A neutral S-on-Se antisite (site 1 of 3) in PtSSe (space group P3m1) (36-atom cell) was studied in r2SCAN+rVV10, where its average outward displacement of the defect's nearest neighbors equals -0.035 Å and its largest displacement of a host atom equals 0.084 Å.